Calculated properties

Compound & Case & Theory & Remark & Result \\
\hline
polar orthorhombic (Pca21) Hf0.5Zr0.5O2 with Ce on 12.5% of the cation sites & (001) film at 0% biaxial strain, one quasi-random Hf14Zr14Ce4O64 cell, lowest unconstrained path found for polarization reversal in 32 formula units & LDA & not checked against measurements & ΔE$_{sw}$ (switching barrier) 28.1 meV per formula unit \\
wurtzite AlN with Ga on 12.5% of the cation sites and La on 12.5% of the cation sites & stress-free, one quasi-random Al36Ga6La6N48 cell, uniform polarization reversal through the layered hexagonal structure & r2SCAN+rVV10 & not checked against measurements & ΔE$_{sw}$ (switching barrier) 309.0 meV per formula unit; ΔE between final and initial polarization states, E$_{final}$ − E$_{initial}$, with dopants kept on their original sites 2.7 meV per formula unit; P$_{s}$ along c (ΔP/2) 125.4 μC cm⁻² \\
wurtzite AlN co-doped with Si on 4.17% of cation sites and C on 4.17% of anion sites & cell relaxed to zero stress, single Al$_{46}$Si$_{2}$C$_{2}$N$_{46}$ SQS, lowest-energy polarization inversion path found with no imposed uniformity, 48 f.u. & r2SCAN & not checked against measurements & ΔE$_{sw}$ (switching barrier) 88.1 meV per formula unit \\
Ca-doped, O-deficient Pca2_1 ZrO$_{2}$ with Ca on 3.12% of cation sites and O vacancies on 1.56% (charge-compensating) plus 3.12% (uncompensated) of the O sites & 0 GPa, one Zr$_{31}$CaO$_{61}$ quasirandom supercell, spatially uniform +P to −P switching, cross-plane oxygen motion through Pbcm & r2SCAN+rVV10 & not checked against measurements & ΔE$_{sw}$ (switching barrier) 124.2 meV per formula unit; ΔE between final and initial polarization states, E$_{final}$ − E$_{initial}$, with dopants kept on their original sites 12.3 meV per formula unit; P$_{s}$ along c (ΔP/2) 65.3 μC cm⁻² \\
polar orthorhombic (Pca21) ZrO$_{2}$ with Pr on 6.25% of the cation sites and compensating vacancies on 1.56% of the O sites & σ = 0, Zr$_{30}$Pr$_{2}$O$_{63}$ SQS (one configuration), homogeneous P reversal through P4_2/nmc & r2SCAN & not checked against measurements & ΔE$_{sw}$ (switching barrier) 41.8 meV per formula unit; ΔE between final and initial polarization states, E$_{final}$ − E$_{initial}$, with dopants kept on their original sites 31.9 meV per formula unit; P$_{s}$ along c (ΔP/2) 44.7 μC cm⁻² \\
polar orthorhombic (Pca21) ZrO2 with Al on 3.12% of the cation sites and Cl on 1.56% of the anion sites & stress-free, one quasi-random Zr31AlO63Cl cell, uniform polarization reversal with the polar and spacer layers swapping roles & LDA & not checked against measurements & ΔE$_{sw}$ (switching barrier) 36.2 meV per formula unit; ΔE between final and initial polarization states, E$_{final}$ − E$_{initial}$, with dopants kept on their original sites 23.6 meV per formula unit; P$_{s}$ along c (ΔP/2) 50.2 μC cm⁻² \\
wz-AlN:Sr,Zr with 8.33% Sr and 8.33% Zr as percentages of all cation sites & cell relaxed to zero stress, single Al$_{40}$Sr$_{4}$Zr$_{4}$N$_{48}$ SQS, lowest-energy polarization inversion path found with no imposed uniformity, 48 f.u. & LDA & not checked against measurements & ΔE$_{sw}$ (switching barrier) 74.1 meV per formula unit \\
Pca2₁ HfO$_{2}$ with Ca on 3.12% and W on 3.12% of the cation sites & cell relaxed to zero stress, single Hf$_{30}$CaWO$_{64}$ SQS, lowest-energy polarization inversion path found with no imposed uniformity, 32 f.u. & r2SCAN+rVV10 & not checked against measurements; its saddle is one of uniform reversal & ΔE$_{sw}$ (switching barrier) 55.4 meV per formula unit \\
wz-AlN:Ca,Hf with 16.7% Ca and 16.7% Hf as percentages of all cation sites & (0001) thin film, 0% epitaxial strain, one Al$_{32}$Ca$_{8}$Hf$_{8}$N$_{48}$ SQS supercell, lowest unconstrained path found for ferroelectric switching of 48 f.u. & PBEsol & not checked against measurements & ΔE$_{sw}$ (switching barrier) 39.1 meV per formula unit \\
wurtzite ZnO alloyed with Cd at 8.33% of the cation sites & (0001) thin film, -3% epitaxial strain, one Zn$_{44}$Cd$_{4}$O$_{48}$ SQS supercell, lowest unconstrained path found for ferroelectric switching of 48 f.u. & LDA & not checked against measurements & ΔE$_{sw}$ (switching barrier) 75.3 meV per formula unit \\
polar orthorhombic (Pca21) Hf$_{0.5}$Zr$_{0.5}$O$_{2}$ with Ba on 3.12% of the cation sites and compensating vacancies on 1.56% of the O sites & (001) layer under equibiaxial strain of 0%, one Zr$_{16}$Hf$_{15}$BaO$_{63}$ special quasi-random cell, domain-wall-free switching through Pbcm with oxygen displaced across the cation layers & PBEsol & not checked against measurements & ΔE$_{sw}$ (switching barrier) 147.0 meV per formula unit; ΔE between final and initial polarization states, E$_{final}$ − E$_{initial}$, with dopants kept on their original sites 0.6 meV per formula unit; P$_{s}$ along c (ΔP/2) 64.1 μC cm⁻² \\
polar orthorhombic (Pca21) ZrO2 with Zn on 3.12% of the cation sites and compensating vacancies on 1.56% of the O sites & (001) film at +2% biaxial strain, one quasi-random Zr31ZnO63 cell, lowest unconstrained path found for polarization reversal in 32 formula units & r2SCAN+rVV10 & not checked against measurements; the path passes a structure below both polar states & ΔE$_{sw}$ (switching barrier) 12.9 meV per formula unit \\